First-principles data

compound, space group, functional, volume per atom [Å³/atom]
Ca2AgIn, No. 123, r2SCAN meta-GGA, 26.8